PET-OMAD-S (machine-learned potential) gives HfPtPdAu (I-4m2) a K0 of 198 GPa.
Stillinger-Weber (force field) predicts that ordered Cd₀.₂₅Zn₀.₇₅Te₀.₂₅S₀.₂₅Se₀.₅ (Amm2) has a K0 of 73 GPa.
DFT (PBEsol) predicts that CuAgTi₂ (P4mm) has a K0 of 140 GPa.
DFT (PBEsol) gives Al₉Nb₂W (Fmmm) a K0 of 140 GPa.